| Formula | System | Method | Remark | Result |
|---|---|---|---|---|
| a-Al2O3 with an OH site density of 7.2 sites/nm² | reaction O-H* + MoO2Cl2 → O-MoO2Cl* + HCl at a full inhibitor layer of aniline (bound by aniline + OH* → C6H6N* + H2O; 4.5 per nm²), less one molecule per cell,, 1.11 nm² cell | rev-vdW-DF2//r²SCAN+rVV10 | not checked against measurements; a structure isn't fully relaxed; one patch of a glass that a learned potential made; the slab has a lower form | energy of the separated products relative to the separated reactants 0.28 eV |
| Si–C bond cleavage by aqueous HF2⁻ in the low-k organosilicate cluster model Si(OSiH3)2(OH)-CH3 | 3 further explicit waters, etchant at 1 mol/L, associative path | r²SCAN-D4/SMD//B3LYP-D4 | this method missed its lab check | Gibbs free energy of the reactant complex relative to the separated reactants at 25 °C 19.2 kJ mol⁻¹; G(TS1) − G(separated reactants) for Si–F bond formation with H transfer at 25 °C 81.7 kJ mol⁻¹; ΔG_IM relative to the sum of the isolated reactants (adduct intermediate, T = 25 °C) 49.6 kJ mol⁻¹; ΔG(isolated reactants → transition state 2) for Si–C cleavage accompanied by H transfer at 25 °C 144.9 kJ mol⁻¹; ΔG of the product complex vs. separated reactants (25 °C) -83.4 kJ mol⁻¹ |